Task: estimate the SCAN result for La2Y3Bi4Sb (Imm2, no. 44) (remark: doubtful: it includes the strain energy of another functional's geometry).
Answer: mixing enthalpy with respect to Immm La5Bi4Sb and Immm Y5Bi4Sb 17.85 meV per atom